First-principles data

According to HSE06 on r²SCAN+rVV10 geometries, a freestanding (100)-oriented Hf0.5Zr0.5O2 thin film 6 cation layers thick, cut from the ferroelectric orthorhombic Pca2_1 phase (polar c axis, alternating Hf and Zr planes, relaxed in-plane lattice parameters, as-cut areas used, clean surfaces labeled by the as-cut polarization) (remark: not checked against measurements) has a parent-crystal ΔE vs. bulk monoclinic (P21/c) of 66.5 meV per cation.
According to transition-state theory on RPBE//r²SCAN+rVV10, the etch step (*Si)(*SiH)SiF2 + H2O(g) → (*Si)SiF2(OH) + *SiH2 (H2O breaking the Si-Si chain bond; once the site has reacted with 1 HF) on Si(110) with one H bonded to every outermost Si atom (simulation cell with a 1.25 nm² cross-section parallel to the surface) (remark: r2SCAN+rVV10 missed its lab check on barriers) has a log10 r (r in s⁻¹ per free site) from the gas phase at 1 Torr, 25 °C of -22.6, a log10 r (r in s⁻¹ per free site) from the gas phase at 1 Torr, 250 °C of -12.1 and a log10 r (r in s⁻¹ per free site) from the gas phase at 1 Torr, 600 °C of -6.4.
At the RPBE level, P at the Σ7 (321)[-111] symmetric tilt grain boundary in bcc Mo (area per solute atom of 0.93 nm²) (remark: the same calculation in r2SCAN missed its lab check) shows a minimum segregation energy over all sites, relative to a substitutional site in bulk Mo (negative if bound) of -1.52 eV.
At the DFT (r2SCAN) level, an In atom (with a share of the trapped electrons; neighbours O at 2.11, 2.22, 2.23 and 2.41 Å; nearest metal In at 2.84 Å; 5.45 Å from the defect) at interstitial H (charge -1; as a hydroxyl; nearest metals Ga at 2.4 Å, In at 2.6 Å, Zn at 2.7 Å, In at 2.7 Å and In at 2.9 Å) in amorphous In-Ga-Zn-O (In:Ga:Zn = 3:1:2) (remark: such values missed their lab check, which had only other elements; a learned potential made the glass; metals trap two of the electrons, and in HSE06 such forms are almost never as stable as charge +1; includes a lasting rearrangement of the glass) shows a C_Q(¹¹⁵In) of -328 MHz and an electric field gradient asymmetry parameter of 0.31.
At the HSE06 on r²SCAN geometries level, an O atom (bonded to 3 In; 3.15 Å from the defect) at an O vacancy (charge +2; the missing O was bonded to 1 In, 1 Ga and 1 Zn; nearest metals In at 1.9 Å, Zn at 2.0 Å, Ga at 2.5 Å, Ga at 3.1 Å and Ga at 3.3 Å) in amorphous InGaZnO4 quenched at 270 K/ps (remark: such values missed their lab check; a learned potential made the glass) shows a ¹⁷O quadrupole coupling constant (C_Q) of 3.98 MHz.
At the DFT (r2SCAN) level, a Ga atom (neighbours O at 1.84, 1.86, 1.86 and 1.87 Å; nearest metal Ga at 3.06 Å; 4.41 Å from the defect) at an O vacancy (charge +1; the missing O was bonded to 1 In and 2 Ga; nearest metals In at 1.6 Å, Ga at 2.6 Å, Ga at 3.1 Å, Zn at 3.3 Å and Ga at 3.4 Å) in amorphous In-Ga-Zn-O (In:Ga:Zn = 1:4:1) (remark: not checked against measurements; a learned potential made the glass; this method's Ga and In couplings were 30 to 70% too small in two measured radicals; the isotropic part lacks core polarization; this form is never the stable one in HSE06) shows an isotropic hyperfine coupling a_iso of gallium-69 of 49.7 MHz, a principal ⁶⁹Ga hyperfine coupling constant of smallest magnitude of 48.1 MHz, a principal value of A(⁶⁹Ga) with the second-largest magnitude of 48.4 MHz and a ⁶⁹Ga hyperfine principal value (largest in magnitude) of 52.5 MHz.
At the ωB97M-V without VV10//ωB97X-D3(BJ) level, gaseous PbI4 (name: lead tetraiodide) shows a μ_tot of 0.01 D.
At the DFT (LDA) level, Si-doped monoclinic Hf0.5Zr0.5O2 (P21/c) with 6.25% of cation sites substituted (relaxed lattice parameters and positions (zero stress), one Hf15Zr15Si2O64 SQS, no configurational averaging) (remark: not checked against measurements) shows a ΔE vs. Pca2_1 of -41.1 meV per formula unit.